First-principles data

Crystal	Case	Method	Breaking Ir-C bond distance at the TS [Å]	ν‡ (magnitude of the imaginary frequency, fixed slab) [1/cm]	Bader charge on the adsorbate in the transition state (net) [e]	E_ZPE(TS) − E_ZPE(IS) [eV]
elementary step Ir(cyclo[C(CH2)CHCHCHCH])(COD)* → Ir(COD)* + cyclo[C(CH2)CHCHCHCH]* over Ir(211)	cod: 1,5-cyclooctadiene	rev-vdW-DF2	2.67	331	-0.13	-0.06